When 4H-SiC (#186) (started as P63mc (form 2)) is calculated with WC, the energy relative to the P3m1 structure is 0.00 meV/atom.